Calculated properties

When Ir<sub>3</sub>Si<sub>2</sub> (space group Pnma) is calculated with DFT (r2SCAN), the volume is 14.7 Å³/atom.
When MgAu<sub>2</sub>O<sub>4</sub> (space group I4<sub>1</sub>/amd) is calculated with r2SCAN+U+rVV10, the volume is 14.1 Å³/atom.